First-principles data

compound; space group; system; method; remark; result
CHf2Zn; -; slab model of the (10-10) surface, ~8 Å thick, indexed on the ordered crystal's axes, outermost Zn replaced by Pb; DFT-PBEsol; -; "mean nearest-neighbour distance 2.365 Å; separation of the outermost nuclei along the surface normal 7.423 Å; distance from a substituted site to the nearest host atom in the film 2.984 Å"
FePtSb2Ti2; Fdd2, orthorhombic; Sb-site Si (SiSb), 1 of 8 replaced; DFT-r2SCAN; -; "a 8.548 Å; lattice parameter b 8.541 Å; c lattice constant 11.91 Å; ⟨d_NN⟩ (dopant site, 10-fold coordination) 2.750 Å; change in average atomic volume -0.933 %"
Ag4Cu3; I4mm, tetragonal; (100) slab, 7.1 Å thin film; r²SCAN+SOC; doubtful: it includes the strain energy of another functional's geometry; surface energy 1.25 J m-2
ScVB4; P6/mmm; (11-20) surface, 9.1 Å film; DFT (LDA); -; calculated E_g 0.00 eV
BaO2Sr; P-6m2, hexagonal; O-site P (PO), 1 of 18 replaced; DFT-r2SCAN; -; "calculated max. energy gap near E_F 1.389 eV; calculated occupied-unoccupied gap 1.085 eV"
AgCu3Ni2Sn2; R-3m, rhombohedral; (11-20) slab, 8.6 Å thin film; MACE-MPA-0 (machine-learned potential); -; surface energy 0.85 J m-2
As3Ti4; I-43d, cubic; neutral As antisite on the Ti site (AsTi), As-rich limit, 28-atom supercell; DFT-r2SCAN; -; defect formation energy 0.95 eV
Cu4PdSb3Sr2; C222, orthorhombic; Sb-site As (AsSb) (4-fold site), 1 of 9 replaced; DFT-r2SCAN; -; "a 6.251 Å; lattice parameter b 6.258 Å; c lattice constant 10.61 Å; ⟨d_NN⟩ (dopant site, 4-fold coordination) 2.436 Å; change in average atomic volume -1.176 %"
Ca2CoN2Ni; Pmmm, orthorhombic; Co-site Fe (FeCo), 1 of 4 replaced; SevenNet-l3i5 (machine-learned potential); -; substitution energy 0.22 eV
GeIn; P4/mmm, tetragonal; -; DFT-r2SCAN; -; volume 22.4 Å³/atom
Al2Co; P4/mmm, tetragonal; neutral Al antisite on the Co site (AlCo), Al-rich limit, 24-atom supercell; BEEF-vdW; -; defect formation energy 1.26 eV
Be8Se5O3; Cm; -; MS2; -; E_form -1.36 eV atom⁻¹
Ga6HfZn; P4/mmm, tetragonal; neutral Hf vacancy (VHf), 32-atom supercell; HISS; -; density of states within about 0.4 eV of the Fermi energy 0.322 states/eV per atom
MnPZr; Pnma, orthorhombic; (010) slab, 3.6 Å thin film; DFT-PBEsol; -; "mean nearest-neighbour distance 2.413 Å; film thickness measured between the outermost atomic centers 1.760 Å; separation of the closest pair of atoms 2.322 Å"
Pd5Cu4; I4/mmm; neutral Cu-on-Pd antisite (next to 6 Cu and 6 Pd), 27-atom cell; DFT-HSE06; -; density of states within about 0.4 eV of the Fermi energy 0.389 states/eV per atom
AuBa2Ga3Ge4; P-4m2, tetragonal; neutral Au antisite on the Ga site (AuGa) (5-fold site), 40-atom host supercell, chemical potentials taken from the elemental phases; SCAN+rVV10; doubtful: it includes the strain energy of another functional's geometry; defect formation energy -0.93 eV